First-principles data

| Formula | Symmetry | Case | Functional | Result |
|---|---|---|---|---|
| Ba2CaCu2Si2 | Immm | (001) surface | r²SCAN+rVV10 | surface energy 0.34 J/m² |
| monoclinic As1 In1 O4 | P2_1/c | - | r²SCAN+rVV10 | volume 12.3 Å³ per atom |